Computed values

When the reaction CCCCC* → CCCC* + C* on Mo(321) is calculated with rev-vdW-DF2 (remark: not checked against measurements), the reaction energy with each species adsorbed separately is 0.04 eV. When the reaction AlH(CH3)Cl* → AlHCl* + CH3* on Al/Ir-terminated IrAl(110) is calculated with r2SCAN+rVV10//rev-vdW-DF2 (remark: this method puts whole depositions too far uphill; a bond is so stretched that an adsorbate may be little more than its pieces), the reaction energy with each species adsorbed separately is 0.01 eV. We ran RPBE//rev-vdW-DF2 on the reaction Ir(Me-amd)(CO)2* → Ir(CO)2* + Me-amd* on Ir(111) (Me-amd: N,N'-dimethylacetamidinate) (remark: this method puts whole depositions too far uphill) and found that its reaction energy with each species adsorbed separately is -0.07 eV. We ran r2SCAN+rVV10 on the reaction O-[C4H12NSi]* + Ru(EtCp)(NC4H4) → O-Ru(NC4H4)* + [C4H12NSi]EtCp (Ru(EtCp)(NC4H4) = (ethylcyclopentadienyl)(pyrrolyl)ruthenium) at a full inhibitor layer of bis(dimethylamino)dimethylsilane (bound by SiMe2(NMe2)2 + H* → SiC4H12N* + C2H7N; 2.1 per nm²) on amorphous SiO2 film surface with an areal OH density of 4.1/nm² (supercell area of 1.45 nm²) (remark: not checked against measurements; one patch of a glass that a learned potential made; the slab has a lower form) and found that its E(adsorbed products) − E(separated reactants) is 2.58 eV and its reaction energy from the separated reactants to the separated products is 3.61 eV. When the reaction Ru(tmm)(CO)3 → Ru(tmm)(CO)2* + CO (Ru(tmm)(CO)3 = tricarbonyl(trimethylenemethane)ruthenium) at a full inhibitor layer of 3-hexyne (bound by hexyne + H* → C6H11*; 2.7 per nm²), less one molecule per cell, on amorphous TiO2 film surface with an areal OH density of 4.1/nm² (supercell area of 1.46 nm²) is calculated with HSE06-D3(BJ)//r2SCAN+rVV10 (remark: not checked against measurements; one patch of a glass that a learned potential made; the separated products may be too high), the reaction energy from the separated reactants to the separated products is 0.62 eV. We ran RPBE//rev-vdW-DF2 on cyclo[CCCH2CH2CHCHCHCH2]_ads → cyclo[CCCH2CH2CCHCHCH2]_ads + H_ads at the rhodium (211) surface (remark: not checked against measurements) and found that its reaction energy with each species adsorbed separately is 0.66 eV. We ran rev-vdW-DF2//r2SCAN+rVV10 on the reaction RuO4 → RuO3* + O* at a full inhibitor layer of trimethoxy(propyl)silane (bound by Si(nPr)(OMe)3 → SiC6H15O3* + ½ H2; 1.9 per nm²), less one molecule per cell, on bare Ru(0001) surface (supercell area of 1.57 nm²) (remark: not checked against measurements; its electronic state is in doubt) and found that its E(adsorbed products) − E(separated reactants) is -5.05 eV. We ran optB88-vdW//rev-vdW-DF2 on the decomposition of CH3CH2CH2* to CH3CH2CH* and H* on the Sc/Si-terminated (010) surface of ScSi indexed with c < a < b (remark: not checked against measurements; the program warned about an electronic state) and found that its reaction energy with each species adsorbed separately is 0.77 eV. When the loss of one H atom from adsorbed CH3C(CH2)CH2 to the W(110) surface, leaving CH3C(CH)CH2* and H* is calculated with rev-vdW-DF2 (remark: not checked against measurements), the reaction energy with each species adsorbed separately is -0.49 eV. When (CH3)3CNH2(ads) → (CH3)3CNH(ads) + H(ads) on tetragonal MoSi2(110) (Mo/Si termination) is calculated with optB88-vdW//rev-vdW-DF2 (remark: not checked against measurements), the reaction energy with each species adsorbed separately is 0.17 eV. We ran optB88-vdW//r2SCAN+rVV10 on the reaction [C4H10O3P]H* + Ru(EtCp)2 → [C4H10O3P]Ru(EtCp)* + EtCpH (Ru(EtCp)2 = bis(ethylcyclopentadienyl)ruthenium) at a full inhibitor layer of butylphosphonic acid (bound by BuPO3H2 + OH* → PC4H10O3* + H2O; 4.5 per nm²), less one molecule per cell, on hydroxylated monoclinic ZrO2(-111), with 4.5 bridging OH per nm² (1.33 nm² cell) (remark: not checked against measurements; the reference layer relaxed to a lower form) and found that its E(adsorbed products) − E(separated reactants) is 0.50 eV and its reaction energy from the separated reactants to the separated products is 1.71 eV. We ran optB88-vdW//r2SCAN+rVV10 on the reaction MoF6 → MoF6* (between the inhibitors) at a full inhibitor layer of butylphosphonic acid (bound by BuPO3H2 → PC4H10O3* + ½ H2; 5.6 per nm²), less one molecule per cell, on clean TiN(100) surface (supercell area of 1.78 nm²) (remark: not checked against measurements) and found that its E(adsorbed products) − E(separated reactants) is -2.81 eV. When the reaction O-H* + RuO4 → O-RuO3(OH)* on amorphous Al2O3 film surface with an areal OH density of 7.2/nm² (supercell area of 1.11 nm²) is calculated with r2SCAN+rVV10 (remark: not checked against measurements; one patch of a glass that a learned potential made; other bonds change too; the slab has a lower form), the E(adsorbed products) − E(separated reactants) is -0.07 eV. When the surface reaction Al(N(CH3)2)3(ads) + ScCl3(ads) → Al(N(CH3)2)3Cl(ads) + ScCl2(ads) on Al/Sc-terminated Al3Sc(111) is calculated with RPBE//rev-vdW-DF2 (remark: this method puts whole depositions too far uphill), the reaction energy with each species adsorbed separately is 0.97 eV. We ran rev-vdW-DF2 on splitting of chemisorbed AlBrI into adsorbed AlBr and an iodine adatom on Al-terminated Al3Ta(110) (remark: this method puts whole depositions too far uphill; the surface itself rearranges) and found that its reaction energy with each species adsorbed separately is 0.41 eV. When the reaction SiFI* → SiF* + I* on Ru/Si-terminated CsCl-type RuSi(110) is calculated with RPBE//rev-vdW-DF2 (remark: not checked against measurements), the reaction energy with each species adsorbed separately is -0.18 eV.